First-principles data

1. CrSn2O6 (P21/c): r²SCAN+U+rVV10 volume 11 Å^3/atom
2. PtIn2Se5 (I-4m2, tetragonal): r2SCAN formation energy per atom -0.6 eV/atom